Within r²SCAN, lead metaborate (PbB2O4) in Pbcn is found to have a net spin moment of 0.00 Bohr magnetons per atom.
Within GGA-PBE, MgNiO2 in P4/mmm is found to have a net spin moment of 0.00 Bohr magnetons per atom.
Gd2OCl4 in P21/m was studied in r2SCAN+rVV10, where its net spin moment equals 0.00 Bohr magnetons per atom.
MgMn2(BO3)2 in P21212 was studied in r2SCAN+U, where its net spin moment equals 0.00 Bohr magnetons per atom.